Simulation summary

1. CdCN₂ (No. 166), -1% biaxial strain in the (0001) plane: rev-vdW-DF2 ΔE vs. the undeformed cell 1.066 meV/atom, avg. in-plane stress (+ = tension) -1.282 GPa
2. Ti₃InN (No. 221), +2% biaxial strain in the (001) plane: rVV10 ΔE vs. the undeformed cell 2.049 meV/atom, avg. in-plane stress (+ = tension) 2.174 GPa
3. Ti₅Pd (No. 65), +1% uniaxial strain along [100]: MACE-MPA-0 (machine-learned potential) ΔE vs. the undeformed cell 0.407 meV/atom, uniaxial tensile stress (negative in compression) 0.795 GPa
4. Ca₂CdIBr₅ (No. 8), +2.4% uniaxial strain along [010]: vdW-DF-C09 ΔE vs. the undeformed cell 1.882 meV/atom, uniaxial tensile stress (negative in compression) 0.801 GPa
5. InO (No. 139), +2% biaxial strain in the (001) plane: LDA ΔE vs. the undeformed cell 7.638 meV/atom, avg. in-plane stress (+ = tension) 3.588 GPa
6. HfTiAl2 (P4/mmm), +4.5% shear strain between [001] and [110]: PET-MAD-S 1.6 (machine-learned potential) ΔE vs. the undeformed cell 11.66 meV/atom, shear stress τ 4.770 GPa
7. NaAgF₆ (No. 148), -1% uniaxial strain along [1-100]: LDA ΔE vs. the undeformed cell 0.096 meV/atom, uniaxial tensile stress (negative in compression) -0.228 GPa
8. Ba₃Zr₂PbO₉ (No. 164), -0.75% biaxial strain in the (0001) plane: PBEsol ΔE vs. the undeformed cell 1.436 meV/atom, avg. in-plane stress (+ = tension) -2.071 GPa
9. alpha-SrSiO₃, +1.6% biaxial strain in the (100) plane: rigid-ion Morse (force field) ΔE vs. the undeformed cell 2.569 meV/atom, avg. in-plane stress (+ = tension) 1.636 GPa
10. post-perovskite CaSnO₃, +1% uniaxial strain along [100]: r2SCAN+D3(BJ)-ATM ΔE vs. the undeformed cell 1.298 meV/atom, uniaxial tensile stress (negative in compression) 3.421 GPa
11. Cd2SeTe (P-4m2), -2.25% uniaxial strain along [001], other dimensions held: PBEsol ΔE vs. the undeformed cell 2.939 meV/atom, uniaxial tensile stress (negative in compression) -1.317 GPa
12. cubic double perovskite Sr₂AlNbO₆, +3% biaxial strain in the (111) plane: PET-OMAD-S (machine-learned potential) ΔE vs. the undeformed cell 22.58 meV/atom, avg. in-plane stress (+ = tension) 9.891 GPa